First-principles data

Al2CuSiBS7(0001) surface in P3_1; r2SCAN meta-GGA; surface energy per unit area 0.26 J/m^2
Pa2HfSiN2 in P63/mmc, (10-11) surface; r2SCAN meta-GGA; surface energy per unit area 1.61 J/m^2
Cd3GeO5 in P21, (101) surface; r2SCAN meta-GGA; surface energy per unit area 0.86 J/m^2
LaErIr2 in P4/mmm, (103) surface; GGA-PBEsol; surface energy per unit area 1.35 J/m^2
W9Nb(010) surface in P2/m; r2SCAN meta-GGA; surface energy per unit area 3.41 J/m^2
Ta5N8F(001) surface in C2/m; r2SCAN meta-GGA; surface energy per unit area 0.39 J/m^2
BeSrSiO4(112) surface in P4_122; r2SCAN meta-GGA; surface energy per unit area 0.97 J/m^2
SnInPt4(001) surface in Amm2; r2SCAN meta-GGA; surface energy per unit area 0.98 J/m^2
Ir6ZrEr(111) surface in P4/mmm; r2SCAN meta-GGA; surface energy per unit area 2.48 J/m^2
Ta12Ni11B10 in P-6m2, (10-12) surface, no spin; r2SCAN meta-GGA; surface energy per unit area 2.61 J/m^2
CoTaSi(112) surface in Pnma, spin polarization neglected; GGA-PBEsol; surface energy per unit area 2.89 J/m^2
Ta4CuNa3O12(001) surface in Pm; r2SCAN meta-GGA; surface energy per unit area 1.25 J/m^2
Er2RuIr in P4/mmm, (110) surface; r2SCAN meta-GGA; surface energy per unit area 1.82 J/m^2
SnInPt3(0001) surface in R-3m; r2SCAN meta-GGA; surface energy per unit area 0.93 J/m^2
Rh4ScSi2(010) surface in Pnma; r2SCAN meta-GGA; surface energy per unit area 2.03 J/m^2
Sr2BeSi2O7 in P-421m, (110) surface; r2SCAN meta-GGA; surface energy per unit area 1.19 J/m^2
SnNiHf10Sb4(111) surface in I422, spin polarization neglected; r2SCAN meta-GGA; surface energy per unit area 1.66 J/m^2
SnGa2BeP4(103) surface in I-42m; r2SCAN meta-GGA; surface energy per unit area 1.07 J/m^2
Ta3Re2CoSi2B in P-62m, (10-10) surface; r2SCAN meta-GGA; surface energy per unit area 2.61 J/m^2
Be4RhNi4Si(100) surface in P4/m, spin polarization neglected; r2SCAN meta-GGA; surface energy per unit area 2.42 J/m^2
W7V2Nb(102) surface in P2/m; r2SCAN meta-GGA; surface energy per unit area 3.47 J/m^2
Ta2CuNaO6(221) surface in P4_2/nmc; r2SCAN meta-GGA (remark: may be polar); surface energy per unit area 1.36 J/m^2
Zr3Te(101) surface in I-4; r2SCAN meta-GGA; surface energy per unit area 1.27 J/m^2
Rb3LuNb2O8 in P-3m1, (0001) surface; r2SCAN meta-GGA (remark: may be polar); surface energy per unit area 0.75 J/m^2